Computed values

* RbMgAsI6 (#149): r2SCAN+rVV10 m*_DOS (electrons) 3.1 m0, effective conduction band density of states (300 K) 1.4e+20 cm^-3, gap to the next-higher conduction band 0.15 eV, effective mass of a hole (m*_h) 8.8 m0, m*_DOS,h 16 m0, VB effective density of states at 300 K 1.5e+21 cm^-3
* CsHgF6 (C2/m): r²SCAN m*_DOS (electrons) 8.4 m0, effective conduction band density of states (300 K) 6.1e+20 cm^-3, energy of the next same-spin conduction band above the lowest conduction band 0.34 eV, effective mass of a hole (m*_h) 13 m0, m*_DOS,h 13 m0, VB effective density of states at 300 K 1.2e+21 cm^-3
* Fr2GeCl4 (#139): r2SCAN+rVV10 m*_DOS (electrons) 1.0 m0, effective conduction band density of states (300 K) 2.7e+19 cm^-3, gap to the next-higher conduction band 0.00 eV, effective mass of a hole (m*_h) 0.23 m0, m*_DOS,h 0.77 m0, VB effective density of states at 300 K 1.7e+19 cm^-3
* La2AgBiS5 (Pnma): r²SCAN m*_DOS (electrons) 2.9 m0, effective conduction band density of states (300 K) 1.2e+20 cm^-3, gap to the next-higher conduction band 0.00 eV, effective mass of a hole (m*_h) 0.81 m0, m*_DOS,h 0.79 m0, VB effective density of states at 300 K 1.8e+19 cm^-3